Calculated properties

| Crystal | Space group | Theory | Remark | Result | observed |
|---|---|---|---|---|---|
| cubic SnCa₆SiNF | F4̄3m, No. 216 | HISS | - | calculated minimum direct band gap 0.857 eV; G_Hill 45.68 GPa; E_Hill 106.1 GPa; elastic constant C11 110.0 GPa; elastic constant C12 23.37 GPa; elastic constant C44 47.32 GPa | - |
| tetragonal InRuNbSc | P4mm, No. 99 | GGA-PBEsol | - | density of states within about 0.2 eV of the Fermi energy 0.782 states/eV per atom; average Fermi velocity 2.490 10⁵ m/s | - |
| CsCl-type ZnO | - | HSE | doubtful | calculated band gap 0.80 eV | ZnO (P63mc): band gap 3.2 eV (300 K) |
| monoclinic TiZrN₂ | P2/m, No. 10 | SevenNet-0 (machine-learned potential) | - | total energy with respect to the C2-ordered phase 19.51 meV/atom | - |